Calculated properties

Crystal	Symmetry	Functional	Result
FeMoPtRh	I-4m2	r2SCAN	mean atoms-in-molecules (AIM) charge on Mo 0.92 e; mean atoms-in-molecules (AIM) charge on Fe 0.53 e; mean atoms-in-molecules (AIM) charge on Rh -0.48 e; mean atoms-in-molecules (AIM) charge on Pt -0.97 e
Ag₂Bi₂Cl₂S₃	P-1	r2SCAN	mean atoms-in-molecules (AIM) charge on Ag 0.45 e; mean atoms-in-molecules (AIM) charge on Bi 1.42 e; mean atoms-in-molecules (AIM) charge on S -0.78 e; mean atoms-in-molecules (AIM) charge on Cl -0.70 e
MgMn₂NaO₄	P-1	r2SCAN+U	mean atoms-in-molecules (AIM) charge on Na 0.85 e; mean atoms-in-molecules (AIM) charge on Mg 1.75 e; mean atoms-in-molecules (AIM) charge on Mn 1.62 e; mean atoms-in-molecules (AIM) charge on O -1.46 e
MgO₉Ru₂Sr₃	P-3m1	r2SCAN	mean atoms-in-molecules (AIM) charge on Sr 1.64 e; mean atoms-in-molecules (AIM) charge on Mg 1.77 e; mean atoms-in-molecules (AIM) charge on Ru 2.12 e; mean atoms-in-molecules (AIM) charge on O -1.21 e
Cl₁₈In₂Nb₆V	R-3	r2SCAN+U	mean atoms-in-molecules (AIM) charge on In 0.86 e; mean atoms-in-molecules (AIM) charge on Nb 1.39 e; mean atoms-in-molecules (AIM) charge on V 1.48 e; mean atoms-in-molecules (AIM) charge on Cl -0.64 e
CsCuFI	P3m1	r2SCAN+rVV10	mean atoms-in-molecules (AIM) charge on Cs 0.86 e; mean atoms-in-molecules (AIM) charge on Cu 0.48 e; mean atoms-in-molecules (AIM) charge on I -0.50 e; mean atoms-in-molecules (AIM) charge on F -0.84 e
InTaOI4	C2	r2SCAN+rVV10	mean atoms-in-molecules (AIM) charge on In 0.69 e; mean atoms-in-molecules (AIM) charge on Ta 2.33 e; mean atoms-in-molecules (AIM) charge on O -1.19 e; mean atoms-in-molecules (AIM) charge on I -0.46 e
F₇O₃Os₂	P2₁/c	r2SCAN+rVV10	mean atoms-in-molecules (AIM) charge on Os 2.86 e; mean atoms-in-molecules (AIM) charge on O -0.56 e; mean atoms-in-molecules (AIM) charge on F -0.58 e
C₁₂H₈N₂O₆S	Pmn2₁	r2SCAN+rVV10	mean atoms-in-molecules (AIM) charge on C 0.02 e; mean atoms-in-molecules (AIM) charge on H 0.13 e; mean atoms-in-molecules (AIM) charge on O -0.79 e; mean atoms-in-molecules (AIM) charge on N 0.38 e; mean atoms-in-molecules (AIM) charge on S 2.67 e
Lu₅O₂₄Y₁₁	P1	r2SCAN	mean atoms-in-molecules (AIM) charge on Lu 2.18 e; mean atoms-in-molecules (AIM) charge on Y 2.21 e; mean atoms-in-molecules (AIM) charge on O -1.47 e
Ba2Pd4ZnGa3	P-4m2	r2SCAN	mean atoms-in-molecules (AIM) charge on Ba 1.27 e; mean atoms-in-molecules (AIM) charge on Pd -0.82 e; mean atoms-in-molecules (AIM) charge on Zn 0.18 e; mean atoms-in-molecules (AIM) charge on Ga 0.18 e
MnMoNbO₆	P4₂nm	r2SCAN+U	mean atoms-in-molecules (AIM) charge on Mn 1.64 e; mean atoms-in-molecules (AIM) charge on Nb 2.88 e; mean atoms-in-molecules (AIM) charge on Mo 2.66 e; mean atoms-in-molecules (AIM) charge on O -1.20 e
Hf₂Ni₂P₄Pd₂Zr	Pm	r2SCAN	mean atoms-in-molecules (AIM) charge on Hf 1.79 e; mean atoms-in-molecules (AIM) charge on Zr 1.68 e; mean atoms-in-molecules (AIM) charge on Ni -0.13 e; mean atoms-in-molecules (AIM) charge on Pd -0.40 e; mean atoms-in-molecules (AIM) charge on P -1.05 e
Ir₆MnNi₂	P-1	r2SCAN	mean atoms-in-molecules (AIM) charge on Mn 0.93 e; mean atoms-in-molecules (AIM) charge on Ni 0.28 e; mean atoms-in-molecules (AIM) charge on Ir -0.25 e
Sb2AsSe2	C2/m	r2SCAN+rVV10	mean atoms-in-molecules (AIM) charge on Sb 0.81 e; mean atoms-in-molecules (AIM) charge on As -0.25 e; mean atoms-in-molecules (AIM) charge on Se -0.69 e
KTi3Si2O(PO4)6	P-31c	r2SCAN+U	mean atoms-in-molecules (AIM) charge on K 0.94 e; mean atoms-in-molecules (AIM) charge on Ti 2.43 e; mean atoms-in-molecules (AIM) charge on Si 3.37 e; mean atoms-in-molecules (AIM) charge on P 3.91 e; mean atoms-in-molecules (AIM) charge on O -1.54 e
In₂LiPd	Fm-3m	r2SCAN	mean atoms-in-molecules (AIM) charge on Li 0.86 e; mean atoms-in-molecules (AIM) charge on Pd -1.00 e; mean atoms-in-molecules (AIM) charge on In 0.07 e
Ba2MgS3	Pnma	r2SCAN+rVV10	mean atoms-in-molecules (AIM) charge on Ba 1.47 e; mean atoms-in-molecules (AIM) charge on Mg 1.66 e; mean atoms-in-molecules (AIM) charge on S -1.53 e
C₇H₇NO₄Se	P2₁2₁2₁	r2SCAN+rVV10	mean atoms-in-molecules (AIM) charge on C 0.26 e; mean atoms-in-molecules (AIM) charge on H 0.37 e; mean atoms-in-molecules (AIM) charge on O -1.18 e; mean atoms-in-molecules (AIM) charge on N -1.33 e; mean atoms-in-molecules (AIM) charge on Se 1.67 e
CaF₄Ni	I4/mcm	r2SCAN+U	mean atoms-in-molecules (AIM) charge on Ca 1.70 e; mean atoms-in-molecules (AIM) charge on Ni 1.51 e; mean atoms-in-molecules (AIM) charge on F -0.80 e
O₆Ra₂SnZr	Fm-3m	r2SCAN	mean atoms-in-molecules (AIM) charge on Ra 1.61 e; mean atoms-in-molecules (AIM) charge on Zr 2.63 e; mean atoms-in-molecules (AIM) charge on Sn 2.53 e; mean atoms-in-molecules (AIM) charge on O -1.40 e
As₃AuLa₂Rh₄	P-4m2	r2SCAN	mean atoms-in-molecules (AIM) charge on La 1.62 e; mean atoms-in-molecules (AIM) charge on Rh -0.46 e; mean atoms-in-molecules (AIM) charge on Au -0.50 e; mean atoms-in-molecules (AIM) charge on As -0.30 e
B₂O₆PdSn	P-1	r2SCAN	mean atoms-in-molecules (AIM) charge on Pd 1.04 e; mean atoms-in-molecules (AIM) charge on Sn 2.66 e; mean atoms-in-molecules (AIM) charge on B 2.42 e; mean atoms-in-molecules (AIM) charge on O -1.42 e
As₃Ca₂Ni₄Pt	P-4m2	r2SCAN	mean atoms-in-molecules (AIM) charge on Ca 1.41 e; mean atoms-in-molecules (AIM) charge on Ni -0.07 e; mean atoms-in-molecules (AIM) charge on Pt -0.81 e; mean atoms-in-molecules (AIM) charge on As -0.58 e